Formula  System  Theory  Remark  Result
nitrogen substituting for oxygen in amorphous indium gallium zinc oxide (In:Ga:Zn = 2:3:1)  O site, originally CN = 3 with r(O–Ga) = 1.85, 2.02 Å and r(O–In) = 2.09 Å  DD-PBE0  a learned potential made the glass; not checked against measurements, and a related check on crystals missed; a single hole may be bound too weakly; one site in one model; includes a lasting rearrangement of the glass  effective correlation energy U -0.31 eV
surface-bound NH3 on the mixed Al/Ni-terminated (110) plane of NiAl  surface cell area 0.94 nm²  RPBE//rev-vdW-DF2  not checked against measurements  mean energy of adsorption per adsorbed species at 1.1 nm⁻² (more negative = stronger binding, zero = unbound) -0.48 eV; mean energy of adsorption per adsorbed species at 2.1 nm⁻² (more negative = stronger binding, zero = unbound) -0.39 eV; mean energy of adsorption per adsorbed species at 3.2 nm⁻² (more negative = stronger binding, zero = unbound) -0.30 eV; mean energy of adsorption per adsorbed species at 4.3 nm⁻² (more negative = stronger binding, zero = unbound) -0.23 eV; mean energy of adsorption per adsorbed species at 5.3 nm⁻² (more negative = stronger binding, zero = unbound) -0.08 eV; mean energy of adsorption per adsorbed species at 6.4 nm⁻² (more negative = stronger binding, zero = unbound) 0.02 eV
InGaZnO4 in the amorphous state  Zn atom (bonded to 5 O; 2.72 Å from the defect) at interstitial H (charge +1; as a hydroxyl; nearest metals Zn at 2.2 Å, Ga at 2.3 Å, In at 2.4 Å, In at 2.6 Å and Zn at 2.7 Å)  DFT-r2SCAN  such values missed their lab check; a learned potential made the glass  C_Q (e²qQ/h) of ⁶⁷Zn -3.7 MHz; asymmetry parameter of the nuclear quadrupole interaction 0.38
amorphous SiOCN (hydrogen content 11 at.%, cell composition Si40O40N18C10H14)  reaction Si-O + H2 → Si-H + H-O of one molecule with one Si-O bond, at one 1.68 Å bond picked for a low transition state, with the attacked Si bonded to 2 O, 1 N and 1 C, and the leaving O to 2 Si at an angle of 153° to the bond  rev-vdW-DF2 on r²SCAN+rVV10 geometries  the same calculation in r2SCAN+rVV10 missed its lab check on reaction energies; the glass is a bond-switching model  reaction energy relative to the gas-phase molecule and the pristine glass (negative = exothermic) 0.69 eV
threefold-coordinated Ge atom with one dangling bond and three Ge neighbours, near the interface between GeO2 and Ge(001)  1.5 Å into the Ge from interface 2, total charge 0, reaction: Ge• + H2O → Ge-OH + H  DFT-r2SCAN  one path at one site in one model; the released atom ends up bonded, not free; an end point may not be fully relaxed; the path dips below its end; not checked against measurements  ΔE_FS vs. DB⁰ + H2O(g) 0.94 eV
Nb in place of Li at the 180° domain wall on (11-20) in R3c LiTaO3  the Y wall, charge +4, defect at (0.25, 0.25, 0.25) of the non-polar parent's rhombohedral cell, one defect per 81 Å² of wall  LDA on r²SCAN+rVV10 geometries  not checked against measurements; the periodic cell distorts the wall's potential step; uncorrected for its images' field, which can attract the wall  defect-to-DW binding energy (positive means attraction) 0.036 eV; energy difference between the two domains (absolute value) 0.000 eV
reaction [Cu(H2O)4]⁺ + C3H6NO2⁻ ⇌ [Cu(C3H6NO2)(H2O)] + 3 H2O in aqueous solution  ligand, in any protonation state: L-alaninate  ωB97M-V/C-PCM//B3LYP-D4 with no outer waters  the same calculation in ωB97M-V/SMD missed its lab check  log₁₀ K_bind (25 °C) 13.1
gas-phase dissociation BCpCl2⁻ → BCl2⁻ + Cp  -  ωB97M-V//ωB97X-D3(BJ)  not checked against measurements  ΔE_diss(0 K) 3.08 eV